DFT results

When the (001) face of AlNi2LiO6 (space group C2/m) (without spin polarization) is calculated with r2SCAN+U+rVV10, the ionization energy is 6.37 eV.
When the (010) face of beta-calcium tetraborate is calculated with r2SCAN, the ionization energy is 6.54 eV.
We ran r2SCAN on the (11-2) face of PdLa2CaO6 (space group P21/c) and found that its ionization energy is 5.40 eV.
When the (100) face of zircon-type lutetium orthoarsenate is calculated with r2SCAN, the ionization energy is 7.87 eV.
We ran r2SCAN+rVV10 on the (010) face of MgGa2Se4 (magnesium gallium selenide) (space group Pnnm) and found that its ionization energy is 6.36 eV.
When the (100) surface of Mg3(SO4)2(SeO4) (space group I41/amd) is calculated with r2SCAN, the ionization energy is 8.24 eV.
We ran r2SCAN on the (0001) face of Ba3P2Te6 (space group R-3c) and found that its ionization energy is 4.53 eV.
When the (10-10) surface of Cu3Nb7O19 (space group P63/m) is calculated with r2SCAN, the ionization energy is 6.57 eV.
We ran r2SCAN on the (101) face of AlNaSi2C3 (space group P42/mmc) and found that its ionization energy is 1.69 eV.
When the (0001) surface of InMo(PO4)3 (space group R-3) is calculated with r2SCAN, the ionization energy is 8.07 eV.
We ran r2SCAN on the (001) face of Bi2CuO4 (copper bismuthate) (space group P4/ncc) and found that its ionization energy is 4.92 eV.
We ran r2SCAN on the (10-10) face of TaCuO3 (space group R-3c) and found that its ionization energy is 4.84 eV.
When the (001) face of InBa2As2F (space group I-42d) is calculated with r2SCAN+rVV10, the ionization energy is 3.53 eV.
When the (114) face of CoZn3Se4 (space group P-4m2) is calculated with r2SCAN, the ionization energy is 5.74 eV.
We ran r2SCAN on the (20-1) face of SnZnSiO5 (space group P21/m) and found that its ionization energy is 8.13 eV.
When the (110) face of As2S3 (diarsenic trisulfide) (space group Ia-3) is calculated with r2SCAN+rVV10, the ionization energy is 5.73 eV.
When the (110) face of Cu2Lu2O5 (space group Pna21) is calculated with r2SCAN+U+rVV10, the ionization energy is 4.63 eV.
When the (001) face of Cd3Cs2Te4 (space group Ibam) is calculated with r2SCAN, the ionization energy is 3.13 eV.
We ran r2SCAN on the (001) face of CdCa2O3 (space group Cmcm) and found that its ionization energy is 4.59 eV.
We ran r2SCAN on the (011) surface of NaLi6Pb8Cl24 (space group P-1) and found that its ionization energy is 7.17 eV.
We ran r2SCAN on the (111) face of VCrMg2N4 (space group P2/m) and found that its ionization energy is 3.81 eV.
When the (31-1) face of Nb3LaO9 (space group C2/m) is calculated with r2SCAN, the ionization energy is 6.40 eV.
When the (110) face of PbP2N4 (space group Pna21) is calculated with r2SCAN+rVV10, the ionization energy is 4.93 eV.
We ran r2SCAN+rVV10 on the (110) surface of AcSCl (space group F-43m) and found that its ionization energy is 5.33 eV.